{"formula": "gas-phase dissociation TaF5(thf)⁻ → TaF5⁻ + THF", "case": "thf: tetrahydrofuran", "xc": "ωB97M-V//ωB97X-D3(BJ)", "remark": "not checked against measurements", "dissociation energy D_0 [eV]": 0.57}
{"formula": "gas-phase dissociation Si2H5(NiPr2)⁻ → SiH3SiH2N(CH(CH3)2)CHCH3⁻ (rearranged) + CH3", "case": "parent molecule: (diisopropylamino)disilane", "xc": "ωB97M-V//ωB97X-D3(BJ)", "remark": "not checked against measurements; the ion is at best metastable", "dissociation energy D_0 [eV]": 1.44}
{"formula": "gas-phase reaction InH(NH2)2⁻ → In(NH2)2⁻ + H", "xc": "ωB97M-V//ωB97X-D3(BJ)", "remark": "not checked against measurements", "dissociation energy D_0 [eV]": 1.56}
{"formula": "reaction ScI2(OH)⁺(g, rearranged) → ScI(OH)(g) + I⁺(g)", "xc": "ωB97M-V//ωB97X-D3(BJ)", "remark": "not checked against measurements; includes a large, rough spin-orbit shift", "dissociation energy D_0 [eV]": 5.02}
{"formula": "gas-phase dissociation Ir(C5Me5)(C2H4)2⁻ → Ir(C5Me5)(C2H4)⁻ + C2H4", "xc": "ωB97M-V//ωB97X-D3(BJ)", "remark": "not checked against measurements; more diffuse functions might bind the anion more; the ion is at best metastable; a dipole-bound anion wouldn't show in this basis", "dissociation energy D_0 [eV]": 0.64}
{"formula": "gas-phase dissociation GeCl4(NH3)⁺ (in loosely held pieces) → GeCl4 + NH3⁺", "xc": "ωB97M-V//ωB97X-D3(BJ)", "remark": "not checked against measurements; DFT may falsely share the charge between the ion's pieces", "dissociation energy D_0 [eV]": 0.72}
{"formula": "the gas-phase dissociation GeEtCl3⁺ → GeCl3⁺ + C2H5", "xc": "ωB97M-V//ωB97X-D3(BJ)", "remark": "not checked against measurements", "dissociation energy D_0 [eV]": 1.59}
{"formula": "the gas-phase dissociation ZnCl(OCH2CF3)⁻ → Zn(OCH2CF3)⁻ + Cl", "xc": "ωB97M-V//ωB97X-D3(BJ)", "remark": "not checked against measurements", "dissociation energy D_0 [eV]": 3.48}
{"formula": "reaction BFBr2⁺(g) → BFBr(g) + Br⁺(g)", "xc": "ωB97M-V//ωB97X-D3(BJ)", "remark": "not checked against measurements", "dissociation energy D_0 [eV]": 5.33}
{"formula": "gas-phase dissociation BH3(NCMe)⁻ → BH2(NCMe) + H⁻", "case": "NCMe: acetonitrile", "xc": "ωB97M-V//ωB97X-D3(BJ)", "remark": "not checked against measurements", "dissociation energy D_0 [eV]": 2.53}
{"formula": "the gas-phase dissociation InHEt⁻ → InH + C2H5⁻", "xc": "ωB97M-V//ωB97X-D3(BJ)", "remark": "not checked against measurements", "dissociation energy D_0 [eV]": 2.46}
{"formula": "gas-phase dissociation GeMe(NMe2)⁺ → GeMe⁺ + NMe2", "xc": "ωB97M-V//ωB97X-D3(BJ)", "remark": "not checked against measurements", "dissociation energy D_0 [eV]": 2.28}
{"formula": "GeF2⁻ + OH dissociation channel of gas-phase GeF2(OH)⁻", "xc": "ωB97M-V//ωB97X-D3(BJ)", "remark": "not checked against measurements", "dissociation energy D_0 [eV]": 4.50}
{"formula": "reaction MoBr(CO)⁺(g) → Mo(CO)(g) + Br⁺(g)", "xc": "ωB97M-V//ωB97X-D3(BJ)", "remark": "not checked against measurements", "dissociation energy D_0 [eV]": 8.06}
{"formula": "gas-phase dissociation MoO2Cl(OEt)⁺ → MoOCl(OEt) + O⁺", "xc": "ωB97M-V//ωB97X-D3(BJ)", "remark": "not checked against measurements; the ion is at best metastable", "dissociation energy D_0 [eV]": 9.39}
{"formula": "unimolecular decomposition of the isolated Si(NH2)3 cation to Si(NH2)2 + NH2⁺", "xc": "ωB97M-V//ωB97X-D3(BJ)", "remark": "not checked against measurements", "dissociation energy D_0 [eV]": 8.15}